Calculated properties

Hg2Zn3Se2STe2 (space group #1), P1 order with 59% unlike pairs; DFT-r2SCAN (remark: doubtful: it includes the strain energy of another functional's geometry); energy relative to the Cm ordering with 46% unlike pairs: 1.483 meV atom⁻¹